monoclinic HfO2 [P21/c], W on Hf's site next to a vacancy of O, charge -1, spin 3/2, on the O site with 3 Hf at a mean 2.08 Å, about C1 symmetry, nucleus: Hf with 7 O at 2.07 to 2.27 Å, 3.51 Å from the atom with the most spin
functional: HSE06
remark: hardly checked against measurements for such a metal; the isotropic part lacks core polarization
Hf-177 isotropic HFCC: 3.81 MHz
¹⁷⁷Hf dipolar HFC A_dip (A∥ = A_iso + 2A_dip): 0.31 MHz

HfZrO4 [Pc], Al on Zr's site next to Ti on Hf's site, polar orthorhombic phase, Hf and Zr in alternate (001) planes, charge 0, spin 1/2, about C1 symmetry, nucleus: Hf with 7 O at 2.00 to 2.31 Å, 2.31 Å from the atom with the most spin
functional: DD-PBE0 on HSE06 geometries
remark: a lower, rearranged state exists; the isotropic part lacks core polarization
Hf-177 isotropic HFCC: -12.1 MHz
¹⁷⁷Hf dipolar HFC A_dip (A∥ = A_iso + 2A_dip): -0.20 MHz